First-principles data

## Mg4ZrAg5 (P4/mmm, no. 123)
r2SCAN results
μ_0M_s: 0.049 T
spin polarisation at the Fermi level: 10 %